DFT results

r²SCAN+rVV10 predicts that PH$_{3}$/fluorinated m-HfO$_{2}$(-111) (18.3 F nm⁻²) (adsorbed without dissociation, 0.76/nm²) (remark: the surface is metastable, as it has a lower form; a bond of the surface opens) has a shortest P(adsorbate)-Hf(surface) bond length of 2.94 Å and a largest change in d(P–H) from the free to the adsorbed molecule of -0.013 Å.